Relaxed structures from a DFT study of Fe on Ge's site at the 30° Shockley partial in Ge (Fd-3m)

They can include metastable forms and reference structures, such as a clean host or a free molecule. Learned potentials proposed many of the starting structures, and made any amorphous part.

The defect in the perfect supercell (FeGe575, charge -2, net moment 4 μB), relaxed in r2SCAN:
576
Lattice="20.8635 -19.6703 0 20.8635 19.6703 0 0 0 16.0607" pbc="T T T"
Ge 20.862 -17.218 0
Ge 23.179 -16.395 0
Ge 16.227 -13.939 0
Ge 23.183 -13.937 0.001
Ge 18.545 -13.117 0
Ge 25.5 -13.114 0
Ge 11.591 -10.659 0
Ge 18.547 -10.659 0
Ge 25.506 -10.655 0
Ge 13.909 -9.838 0
Ge 20.865 -9.839 0
Ge 13.909 -7.38 0
Ge 20.864 -7.38 0
Ge 27.811 -7.37 0.012
Ge 9.272 -6.558 0
Ge 16.227 -6.56 0
Ge 23.181 -6.561 0
Ge 9.272 -4.099 0
Ge 16.228 -4.101 0
Ge 23.186 -4.102 0.001
Ge 30.154 -4.114 -0.001
Ge 4.632 -3.281 0
Ge 11.59 -3.279 0
Ge 18.547 -3.283 0
Ge 25.506 -3.285 -0.001
Ge 4.635 -0.822 0
Ge 11.591 -0.82 0
Ge 18.547 -0.824 0
Ge 25.504 -0.826 0
Ge 32.442 -0.819 0.012
Ge 6.953 0 0
Ge 13.909 0.001 0
Ge 20.865 -0.004 0
Ge 27.823 -0.007 -0.001
Ge 34.771 2.448 0
Ge 6.956 2.458 0
Ge 13.909 2.46 -0.001
Ge 20.864 2.455 0
Ge 27.819 2.452 0
Ge 9.274 3.283 0
Ge 16.229 3.278 0
Ge 23.182 3.275 0
Ge 30.136 3.277 0
Ge 37.088 3.273 -0.001
Ge 23.18 5.735 0
Ge 30.135 5.734 0
Ge 11.594 6.575 -0.001
Ge 18.542 6.559 0.001
Ge 25.499 6.554 0
Ge 32.454 6.553 0
Ge 25.498 9.013 0
Ge 20.858 9.834 0.001
Ge 27.816 9.834 0
Ge 13.929 9.865 0.021
Ge 27.817 12.293 0
Ge 16.203 13.081 0.021
Ge 23.178 13.11 0
Ge 23.178 15.569 -0.001
Ge 18.526 16.378 -0.001
Ge 20.857 19.663 0
Ge 19.701 -16.398 2.007
Ge 19.704 -13.939 2.008
Ge 26.664 -13.932 2.007
Ge 15.067 -13.118 2.008
Ge 22.022 -13.117 2.008
Ge 15.068 -10.659 2.008
Ge 22.025 -10.659 2.008
Ge 28.987 -10.648 2.002
Ge 10.431 -9.838 2.007
Ge 17.386 -9.839 2.008
Ge 24.342 -9.838 2.007
Ge 10.432 -7.379 2.007
Ge 17.386 -7.38 2.008
Ge 24.332 -7.378 2.014
Ge 31.304 -7.363 1.984
Ge 12.749 -6.559 2.007
Ge 19.704 -6.562 2.008
Ge 26.647 -6.561 2.012
Ge 33.64 -6.579 1.976
Ge 5.794 -4.099 2.007
Ge 12.75 -4.1 2.007
Ge 19.707 -4.104 2.007
Ge 26.664 -4.102 2.009
Ge 33.601 -4.115 1.984
Ge 8.112 -3.279 2.008
Ge 15.068 -3.28 2.007
Ge 22.025 -3.283 2.007
Ge 28.987 -3.288 1.998
Ge 35.922 -3.296 1.995
Ge 1.157 -0.824 2.007
Ge 8.114 -0.821 2.008
Ge 15.069 -0.821 2.007
Ge 22.025 -0.824 2.007
Ge 28.979 -0.828 2.009
Ge 35.925 -0.836 2.002
Ge 3.475 -0.002 2.008
Ge 10.431 0.001 2.008
Ge 17.388 -0.003 2.007
Ge 24.344 -0.005 2.007
Ge 31.292 0.009 2.012
Ge 38.242 -0.01 2.005
Ge 38.247 2.449 2.007
Ge 3.478 2.457 2.008
Ge 10.433 2.459 2.007
Ge 17.386 2.455 2.007
Ge 24.342 2.454 2.007
Ge 31.29 2.463 2.014
Ge 5.796 3.279 2.007
Ge 12.751 3.282 2.008
Ge 19.705 3.277 2.008
Ge 26.66 3.274 2.007
Ge 33.612 3.273 2.007
Ge 12.752 5.74 2.004
Ge 19.702 5.735 2.007
Ge 26.658 5.733 2.007
Ge 33.613 5.732 2.008
Ge 15.076 6.546 2.017
Ge 8.118 6.563 2.005
Ge 22.021 6.555 2.008
Ge 28.976 6.556 2.008
Ge 15.071 8.997 2.006
Ge 22.02 9.014 2.007
Ge 28.976 9.014 2.007
Ge 10.442 9.846 1.995
Ge 17.385 9.833 2.012
Ge 24.339 9.833 2.008
Ge 17.401 12.294 2.006
Ge 24.34 12.292 2.007
Ge 19.714 13.106 2.017
Ge 26.658 13.113 2.007
Ge 19.699 15.566 2.004
Ge 22.017 16.387 2.008
Ge 20.862 -17.217 4.015
Ge 23.18 -16.395 4.015
Ge 16.226 -13.941 4.015
Ge 23.184 -13.936 4.015
Ge 18.543 -13.119 4.015
Ge 25.502 -13.113 4.015
Ge 11.59 -10.658 4.015
Ge 18.545 -10.66 4.016
Ge 25.506 -10.654 4.015
Ge 13.908 -9.838 4.015
Ge 20.863 -9.839 4.016
Ge 27.825 -9.834 4.012
Ge 13.907 -7.38 4.015
Ge 20.859 -7.381 4.019
Ge 27.824 -7.374 4.013
Ge 9.274 -6.558 4.014
Ge 16.224 -6.56 4.015
Ge 23.175 -6.561 4.02
Ge 30.148 -6.564 4.003
Ge 9.273 -4.099 4.015
Ge 16.227 -4.101 4.015
Ge 23.184 -4.102 4.016
Ge 30.14 -4.104 4.012
Ge 37.081 -4.107 4.008
Ge 4.634 -3.28 4.016
Ge 11.591 -3.279 4.015
Ge 18.546 -3.284 4.014
Ge 25.503 -3.283 4.015
Ge 32.462 -3.291 4.003
Ge 4.636 -0.821 4.015
Ge 11.591 -0.821 4.015
Ge 18.547 -0.827 4.014
Ge 25.501 -0.824 4.016
Ge 32.451 -0.83 4.013
Ge 39.404 -0.829 4.013
Ge 6.954 0.001 4.016
Ge 13.91 0 4.015
Ge 20.865 -0.004 4.015
Ge 27.82 -0.006 4.015
Ge 34.77 -0.011 4.012
Ge 34.77 2.448 4.015
Ge 6.957 2.459 4.015
Ge 13.91 2.458 4.015
Ge 20.864 2.454 4.014
Ge 27.818 2.454 4.016
Ge 9.275 3.282 4.015
Ge 16.232 3.269 4.02
Ge 23.182 3.275 4.014
Ge 30.133 3.282 4.019
Ge 37.087 3.271 4.015
Ge 9.277 5.741 4.013
Ge 16.231 5.724 4.021
Ge 23.181 5.734 4.014
Ge 30.133 5.739 4.019
Ge 11.595 6.564 4.013
Ge 18.546 6.554 4.018
Ge 25.499 6.554 4.015
Ge 32.453 6.554 4.016
Ge 11.594 9.023 4.008
Ge 18.545 9.013 4.015
Ge 25.5 9.013 4.015
Ge 13.916 9.836 4.01
Ge 20.864 9.832 4.018
Ge 27.817 9.836 4.014
Ge 13.899 12.298 4.008
Ge 20.873 12.292 4.021
Ge 27.82 12.294 4.013
Ge 16.225 13.103 4.01
Ge 23.189 13.11 4.02
Ge 23.18 15.569 4.015
Ge 18.538 16.382 4.013
Ge 20.858 19.664 4.015
Ge 19.701 -16.398 6.023
Ge 19.704 -13.939 6.023
Ge 26.663 -13.932 6.023
Ge 15.066 -13.119 6.023
Ge 22.023 -13.117 6.023
Ge 15.067 -10.66 6.023
Ge 22.025 -10.658 6.023
Ge 28.984 -10.65 6.023
Ge 10.431 -9.837 6.023
Ge 17.384 -9.839 6.023
Ge 24.344 -9.837 6.023
Ge 10.432 -7.378 6.023
Ge 17.381 -7.381 6.023
Ge 24.344 -7.378 6.023
Ge 31.297 -7.372 6.023
Ge 12.749 -6.559 6.023
Ge 19.697 -6.561 6.023
Ge 26.665 -6.561 6.023
Ge 33.621 -6.565 6.023
Ge 5.796 -4.099 6.023
Ge 12.75 -4.101 6.023
Ge 19.704 -4.103 6.023
Ge 26.664 -4.102 6.023
Ge 33.607 -4.105 6.023
Ge 8.113 -3.279 6.023
Ge 15.068 -3.281 6.023
Ge 22.023 -3.282 6.023
Ge 28.985 -3.287 6.023
Ge 35.929 -3.291 6.023
Ge 1.157 -0.824 6.023
Ge 8.115 -0.82 6.023
Ge 15.069 -0.823 6.023
Ge 22.023 -0.824 6.023
Ge 28.978 -0.827 6.023
Ge 35.926 -0.831 6.023
Ge 3.475 -0.002 6.023
Ge 10.432 0.001 6.023
Ge 17.39 -0.01 6.023
Ge 24.341 -0.003 6.023
Ge 31.298 -0.008 6.023
Ge 38.244 -0.01 6.023
Ge 17.391 2.445 6.023
Ge 38.247 2.45 6.023
Ge 3.478 2.457 6.023
Ge 10.434 2.46 6.023
Ge 24.34 2.455 6.023
Ge 31.293 2.452 6.023
Ge 5.796 3.279 6.023
Ge 12.752 3.281 6.023
Ge 19.706 3.273 6.023
Ge 26.658 3.276 6.023
Ge 33.612 3.271 6.023
Ge 12.751 5.74 6.023
Ge 19.706 5.732 6.023
Ge 26.658 5.735 6.023
Ge 33.611 5.73 6.023
Ge 8.118 6.561 6.023
Ge 15.072 6.557 6.023
Ge 22.024 6.553 6.023
Ge 28.973 6.562 6.023
Ge 15.064 9.017 6.023
Ge 22.025 9.012 6.023
Ge 28.975 9.018 6.023
Ge 10.441 9.838 6.023
Ge 17.385 9.833 6.023
Ge 24.342 9.833 6.023
Ge 17.381 12.294 6.023
Ge 24.352 12.292 6.023
Ge 19.703 13.107 6.023
Ge 26.666 13.113 6.023
Ge 19.699 15.567 6.023
Ge 22.018 16.387 6.023
Ge 20.862 -17.217 8.031
Ge 23.18 -16.395 8.031
Ge 16.226 -13.941 8.03
Ge 23.184 -13.936 8.031
Ge 18.544 -13.119 8.03
Ge 25.502 -13.113 8.031
Ge 11.59 -10.658 8.03
Ge 18.545 -10.66 8.03
Ge 25.506 -10.654 8.031
Ge 13.908 -9.838 8.031
Ge 20.863 -9.839 8.03
Ge 27.825 -9.834 8.034
Ge 13.907 -7.38 8.031
Ge 20.859 -7.381 8.027
Ge 27.824 -7.374 8.033
Ge 9.274 -6.558 8.032
Ge 16.224 -6.56 8.031
Ge 23.175 -6.561 8.026
Ge 30.148 -6.564 8.043
Ge 9.273 -4.099 8.031
Ge 16.227 -4.101 8.031
Ge 23.184 -4.102 8.029
Ge 30.14 -4.104 8.034
Ge 37.081 -4.107 8.038
Ge 4.634 -3.28 8.03
Ge 11.591 -3.279 8.031
Ge 18.546 -3.284 8.032
Ge 25.503 -3.283 8.031
Ge 32.462 -3.291 8.043
Ge 4.636 -0.821 8.03
Ge 11.591 -0.821 8.031
Ge 18.547 -0.826 8.032
Ge 25.501 -0.824 8.029
Ge 32.451 -0.83 8.033
Ge 39.404 -0.829 8.032
Ge 6.954 0.001 8.03
Ge 13.91 0 8.031
Ge 20.865 -0.004 8.031
Ge 27.82 -0.006 8.031
Ge 34.77 -0.011 8.034
Ge 34.77 2.448 8.031
Ge 6.957 2.459 8.031
Ge 13.91 2.458 8.031
Ge 20.864 2.454 8.032
Ge 27.818 2.454 8.03
Ge 9.275 3.282 8.031
Ge 16.232 3.269 8.026
Ge 23.182 3.275 8.031
Ge 30.133 3.282 8.026
Ge 37.087 3.271 8.031
Ge 9.277 5.741 8.032
Ge 16.23 5.724 8.026
Ge 23.181 5.734 8.032
Ge 30.133 5.739 8.027
Ge 11.595 6.564 8.033
Ge 18.546 6.554 8.029
Ge 25.499 6.554 8.031
Ge 32.453 6.554 8.03
Ge 11.594 9.023 8.038
Ge 18.544 9.013 8.031
Ge 25.5 9.013 8.032
Ge 13.916 9.837 8.036
Ge 20.864 9.832 8.029
Ge 27.817 9.836 8.032
Ge 13.898 12.298 8.038
Ge 20.873 12.292 8.026
Ge 27.82 12.294 8.033
Ge 16.225 13.103 8.036
Ge 23.188 13.11 8.026
Ge 23.18 15.569 8.031
Ge 18.538 16.382 8.033
Ge 20.858 19.664 8.031
Ge 19.701 -16.398 10.038
Ge 19.704 -13.939 10.038
Ge 26.664 -13.932 10.039
Ge 15.067 -13.117 10.038
Ge 22.022 -13.117 10.038
Ge 15.068 -10.659 10.038
Ge 22.025 -10.659 10.037
Ge 28.987 -10.648 10.043
Ge 10.431 -9.838 10.039
Ge 17.386 -9.839 10.038
Ge 24.342 -9.838 10.039
Ge 10.432 -7.379 10.039
Ge 17.386 -7.38 10.038
Ge 24.332 -7.378 10.031
Ge 12.749 -6.559 10.039
Ge 19.704 -6.562 10.038
Ge 26.646 -6.561 10.034
Ge 5.794 -4.099 10.039
Ge 12.75 -4.1 10.039
Ge 19.707 -4.104 10.038
Ge 26.664 -4.102 10.037
Ge 8.112 -3.279 10.038
Ge 15.068 -3.28 10.039
Ge 22.025 -3.283 10.038
Ge 28.987 -3.288 10.048
Ge 1.157 -0.824 10.039
Ge 8.114 -0.821 10.038
Ge 15.069 -0.821 10.039
Ge 22.025 -0.824 10.038
Ge 28.979 -0.828 10.037
Ge 35.925 -0.836 10.043
Ge 3.475 -0.002 10.038
Ge 10.431 0.001 10.038
Ge 17.388 -0.003 10.039
Ge 24.344 -0.005 10.039
Ge 31.292 0.009 10.034
Ge 38.242 -0.01 10.041
Ge 38.247 2.449 10.039
Ge 3.478 2.457 10.038
Ge 10.433 2.459 10.039
Ge 17.386 2.455 10.039
Ge 24.342 2.454 10.039
Ge 31.29 2.463 10.031
Ge 5.796 3.279 10.039
Ge 12.751 3.282 10.039
Ge 19.704 3.277 10.038
Ge 26.66 3.275 10.039
Ge 33.612 3.273 10.039
Ge 12.752 5.74 10.042
Ge 19.702 5.735 10.04
Ge 26.658 5.733 10.038
Ge 33.613 5.732 10.037
Ge 15.076 6.546 10.029
Ge 8.118 6.563 10.041
Ge 22.021 6.555 10.038
Ge 28.976 6.556 10.038
Ge 15.07 8.998 10.04
Ge 22.02 9.014 10.039
Ge 28.976 9.014 10.039
Ge 17.384 9.834 10.035
Ge 24.339 9.833 10.038
Ge 17.401 12.294 10.04
Ge 24.34 12.292 10.039
Ge 19.714 13.106 10.029
Ge 26.658 13.113 10.039
Ge 19.699 15.566 10.042
Ge 22.017 16.387 10.038
Ge 31.304 -7.363 10.062
Ge 33.641 -6.579 10.07
Ge 33.601 -4.115 10.062
Ge 35.922 -3.296 10.051
Ge 10.442 9.846 10.051
Ge 20.862 -17.218 12.046
Ge 23.179 -16.395 12.046
Ge 16.227 -13.939 12.045
Ge 23.183 -13.937 12.045
Ge 18.545 -13.117 12.046
Ge 25.5 -13.114 12.046
Ge 11.591 -10.659 12.046
Ge 18.547 -10.659 12.045
Ge 25.506 -10.655 12.045
Ge 13.909 -9.838 12.046
Ge 20.865 -9.839 12.046
Ge 13.909 -7.38 12.046
Ge 20.864 -7.38 12.045
Ge 27.811 -7.37 12.034
Ge 9.272 -6.558 12.046
Ge 16.227 -6.56 12.046
Ge 23.181 -6.561 12.045
Ge 9.272 -4.1 12.046
Ge 16.228 -4.101 12.046
Ge 23.186 -4.102 12.045
Ge 30.154 -4.114 12.047
Ge 4.632 -3.28 12.046
Ge 11.59 -3.279 12.046
Ge 18.547 -3.283 12.046
Ge 25.506 -3.285 12.047
Ge 4.635 -0.822 12.046
Ge 11.591 -0.82 12.046
Ge 18.547 -0.824 12.046
Ge 25.504 -0.826 12.046
Ge 32.442 -0.819 12.034
Ge 39.404 -0.831 12.048
Ge 6.953 0 12.046
Ge 13.909 0.001 12.046
Ge 20.865 -0.004 12.046
Ge 27.823 -0.007 12.047
Ge 34.771 2.448 12.045
Ge 6.956 2.458 12.046
Ge 13.909 2.46 12.047
Ge 20.863 2.455 12.046
Ge 27.819 2.452 12.046
Ge 9.274 3.283 12.046
Ge 16.228 3.279 12.046
Ge 23.182 3.275 12.046
Ge 30.136 3.277 12.045
Ge 37.088 3.273 12.046
Ge 9.279 5.741 12.048
Ge 16.224 5.736 12.048
Ge 23.18 5.735 12.046
Ge 30.134 5.735 12.046
Ge 11.594 6.575 12.047
Ge 18.542 6.559 12.046
Ge 25.499 6.554 12.046
Ge 32.454 6.553 12.046
Ge 18.538 9.018 12.049
Ge 25.498 9.013 12.046
Ge 20.858 9.834 12.046
Ge 27.816 9.834 12.046
Ge 13.929 9.866 12.025
Ge 20.86 12.293 12.048
Ge 27.817 12.293 12.046
Ge 16.202 13.081 12.025
Ge 23.178 13.11 12.046
Ge 23.178 15.569 12.046
Ge 18.526 16.378 12.047
Ge 20.857 19.663 12.046
Ge 27.822 -9.831 12.05
Ge 30.128 -6.579 12.082
Ge 37.075 -4.125 12.061
Ge 32.469 -3.267 12.082
Ge 34.766 -0.009 12.051
Ge 11.608 9.034 12.061
Ge 13.873 12.316 12.123
Ge 19.705 -16.392 14.053
Ge 19.708 -13.935 14.053
Ge 26.658 -13.94 14.053
Ge 15.067 -13.118 14.053
Ge 22.025 -13.114 14.053
Ge 15.069 -10.66 14.053
Ge 22.028 -10.656 14.053
Ge 28.988 -10.66 14.053
Ge 10.431 -9.838 14.053
Ge 17.387 -9.839 14.053
Ge 24.345 -9.836 14.053
Ge 31.287 -9.798 14.053
Ge 10.432 -7.379 14.053
Ge 17.387 -7.38 14.053
Ge 24.343 -7.377 14.053
Ge 31.37 -7.346 14.053
Ge 12.749 -6.559 14.053
Ge 19.704 -6.561 14.053
Ge 26.661 -6.563 14.053
Fe 33.61 -6.557 14.055
Ge 33.606 -4.182 14.053
Ge 5.794 -4.099 14.053
Ge 12.75 -4.1 14.053
Ge 19.707 -4.103 14.053
Ge 26.669 -4.103 14.053
Ge 8.112 -3.279 14.053
Ge 15.068 -3.28 14.053
Ge 22.026 -3.283 14.053
Ge 28.991 -3.291 14.053
Ge 35.891 -3.287 14.053
Ge 1.154 -0.827 14.053
Ge 8.114 -0.82 14.053
Ge 15.069 -0.821 14.053
Ge 22.025 -0.824 14.053
Ge 28.982 -0.831 14.053
Ge 35.937 -0.833 14.053
Ge 3.471 -0.006 14.053
Ge 10.431 0.002 14.053
Ge 17.388 -0.003 14.053
Ge 24.344 -0.005 14.053
Ge 31.299 -0.003 14.053
Ge 38.246 0.001 14.053
Ge 3.475 2.452 14.053
Ge 10.434 2.461 14.053
Ge 17.386 2.455 14.053
Ge 24.342 2.454 14.053
Ge 31.293 2.453 14.053
Ge 38.253 2.457 14.053
Ge 5.791 3.273 14.053
Ge 12.751 3.285 14.053
Ge 19.704 3.277 14.053
Ge 26.66 3.274 14.053
Ge 33.612 3.272 14.053
Ge 12.751 5.744 14.054
Ge 19.701 5.736 14.054
Ge 26.658 5.733 14.053
Ge 33.613 5.73 14.053
Ge 8.108 6.555 14.053
Ge 15.068 6.57 14.053
Ge 22.02 6.556 14.053
Ge 28.976 6.556 14.053
Ge 15.051 9.027 14.053
Ge 22.018 9.015 14.053
Ge 28.976 9.014 14.053
Ge 17.373 9.841 14.054
Ge 24.338 9.833 14.053
Ge 17.366 12.302 14.054
Ge 24.34 12.292 14.053
Ge 19.688 13.105 14.053
Ge 26.657 13.112 14.053
Ge 19.695 15.564 14.053
Ge 22.012 16.384 14.053
Ge 30.128 -6.579 16.024
Ge 37.075 -4.125 16.046
Ge 32.469 -3.267 16.024
Ge 11.608 9.034 16.046
Ge 13.874 12.315 15.985
Ge 27.822 -9.83 16.056
Ge 39.404 -0.831 16.059
Ge 34.766 -0.009 16.056
Ge 9.279 5.741 16.059
Ge 16.224 5.736 16.059
Ge 18.537 9.018 16.058
Ge 20.86 12.293 16.059
